Simulation summary

Compound  Symmetry  System  Theory  Remark  Result
cubic diamond (carbon)  -  substitutional Nb impurity (Nb(C)), charge 0, spin 1/2, about D2d symmetry, nucleus: C with 4 C at 1.53 to 1.55 Å, 4.39 Å from the atom with the most spin, mean of 8 alike  r2SCAN on HSE06 geometries  in a test radical the isotropic part was over 25% off the all-electron value  A_iso(¹³C) 2.64 MHz; anisotropic ¹³C HFC A_aniso (A∥ = A_iso + 2A_aniso) 0.24 MHz
4H-carborundum  P6_3mc, hexagonal  Si-N pair (Si(C)–N(C)), 4H polytype, charge 0, spin 1/2, on the hexagonal site of C and the quasi-cubic site of C, about Cs symmetry, nucleus: C with 4 Si at 1.87 to 1.91 Å, 3.53 Å from the atom with the most spin, mean of 2 alike  PBEsol on HSE06 geometries  this charge is never the stable one  A_iso(¹³C) 21.6 MHz; anisotropic ¹³C HFC A_aniso (A∥ = A_iso + 2A_aniso) 0.19 MHz; ∫(ρ↑ − ρ↓) dV over the atom's Voronoi cell 0.005 electrons